As dangling bond (backed by one Al, one Ga and one In) with added H near the interface of Al2O3 on As-terminated In0.5Ga0.5As(001), 1.1 Å deep in In0.5Ga0.5As, interface 1, top As-terminated In0.5Ga0.5As(001)/Al2O3 interface
functional: r2SCAN meta-GGA
remark: one site in one model; this method missed its lab check
equilibrium As-H bond length, charge state 0: 1.518 Å
harmonic As–H stretching wavenumber in charge state 0: 2155 cm-1
anharmonic As-H stretch wavenumber, charge state 0: 2077 cm-1
harmonic vibrational frequency of the As-D stretch, charge 0: 1535 cm-1
anharmonic fundamental As–²H stretch wavenumber, charge state 0: 1495 cm-1